First-principles data

* RuCo3Si8 in R-3m, -1.2% biaxial strain in the (0001) plane: r2SCAN meta-GGA a 3.710 Å, lattice constant c 38.90 Å, mass per unit volume 5.398 g cm⁻³, average nearest-neighbor distance 2.284 Å, shortest Co–neighbor distance in the first coordination shell 2.237 Å, longest center-to-vertex distance in the Co coordination polyhedron 2.308 Å
* trigonal Hf2ZrO6 in #164, pressurized to 15 GPa: r2SCAN meta-GGA a 3.514 Å, lattice constant c 8.607 Å, mass per unit volume 9.816 g cm⁻³, average nearest-neighbor distance 2.143 Å, shortest Zr–neighbor distance in the first coordination shell 2.159 Å, longest center-to-vertex distance in the Zr coordination polyhedron 2.175 Å